According to r²SCAN+U, orthorhombic SnMn₂O₄ in Cmmm has a ΔE_f of -1.90 eV per atom.
According to r²SCAN+U+rVV10, Mn(BF4)F2 in P21 has a calculated band-gap energy of 1.17 eV.
According to DFT (r2SCAN), tetragonal TaFeMnO₆ in P-42₁m has a calculated minimum vertical gap between the valence and conduction bands of 0.91 eV.
According to DFT (r2SCAN), cubic Ti₂SrBaO₆ in Fm-3m has a cell volume per atom of 12.3 Å3/atom.